According to HSE06, NH2 at an tellurium site in freestanding monolayer 2H-MoTe2 (remark: the same atoms are lower as another defect; such values missed their lab check) has a (0/-1) charge transition level above the VBM of 1.30 eV, a (0/-1) charge transition level below the CBM of 0.27 eV and a (0/-1) charge transition level relative to the vacuum level of -3.92 eV.
According to HSE06 on r2SCAN geometries, an extra Ir atom in amorphous ZrSiO4 (mean over cells' lowest sites) (remark: not checked against measurements; a learned potential made the glass) has a (+3/+2) charge transition level above the VBM of 2.11 eV, a (+2/+1) charge transition level above the VBM of 2.42 eV, a (+1/0) charge transition level above the VBM of 3.84 eV and a (0/-1) charge transition level above the VBM of 3.86 eV.
At the DD-RSH-CAM level, the Pt_{Y} defect in rhombohedral yttrium oxyfluoride (R-3m) (remark: spin-orbit coupling matters here, and is left out; less sure for a partly filled d or f shell; a charge may not be stable; the host's gap may be too wide) shows a (+2/+1) charge transition level above the VBM of 2.27 eV, a (+2/+1) charge transition level below the CBM of 6.26 eV, a (+1/0) charge transition level above the VBM of 2.49 eV, a (+1/0) charge transition level below the CBM of 6.03 eV, a (-1/-2) charge transition level above the VBM of 5.90 eV and a (-1/-2) charge transition level below the CBM of 2.63 eV.
At the r2SCAN+rVV10 level, intralayer B interstitial in free-standing monolayer 1T-PtSe2 (remark: such values missed their lab check) shows a (+1/0) charge transition level above the VBM of 0.25 eV, a (+1/0) charge transition level below the CBM of 1.32 eV, a (+1/0) charge transition level relative to the vacuum level of -5.70 eV, a (0/-1) charge transition level above the VBM of 1.27 eV, a (0/-1) charge transition level below the CBM of 0.30 eV and a (0/-1) charge transition level relative to the vacuum level of -4.68 eV.
According to HSE06, the Ca_{B} defect in Al7BN8 (Cm) (alloy with ordered site occupancies) (remark: the host's gap may be too narrow; not checked against measurements) has a (+1/0) charge transition level above the VBM of 0.13 eV, a (+1/0) charge transition level below the CBM of 4.91 eV, a (0/-1) charge transition level above the VBM of 0.50 eV and a (0/-1) charge transition level below the CBM of 4.54 eV.
At the r2SCAN level, C on O's site next to interstitial Cu in α-quartz SiO2 (P3221) (in its lowest form at each charge) (remark: not checked against measurements) shows a (0/-1) charge transition level above the VBM of 4.57 eV, a pressure coefficient of ε(0/-1) − E_V of 6 meV/GPa and a pressure coefficient of the (0/-1) transition level relative to the conduction band, as depth below the CBM of 87 meV/GPa.
At the HSE06 level, the Pb_{Al} defect in luzonite-type AlGa3As4 (alloy with ordered site occupancies) (remark: spin-orbit coupling matters here, and is left out; this method missed its lab check) shows a (+1/0) charge transition level above the VBM of 1.46 eV and a (+1/0) charge transition level below the CBM of 0.21 eV.
At the HSE06 on r2SCAN geometries level, amorphous ZrO2 with one added Mo atom (averaged over the lowest-energy site in each cell) (remark: not checked against measurements; a learned potential made the glass; this method may prefer other sites) shows a (+6/+5) charge transition level above the VBM of 1.69 eV.